DFT results

tetragonal AuH4NS4W (space group I-4, tetragonal), cell parameters taken from AgH4WNS4
functional: r2SCAN+D3(BJ)
remark: without LO-TO splitting
ω_max(Γ): 3375 cm^-1

orthorhombic AgSbSe (space group Pmn21, orthorhombic)
functional: PBEsol
mean atomic volume: 24.2 A^3/atom

HfO2 (space group Pmn21)
functional: HSE06
calculated E_gap: 5.47 eV
lab value: HfO2 (monoclinic, P21/c): band gap 5.7 eV

Sc2GeSi2 (space group P4/mbm)
functional: MACE-MPA-0 (machine-learned potential)
softest optical mode frequency at q = 0 (negative if unstable): 47.98 cm^-1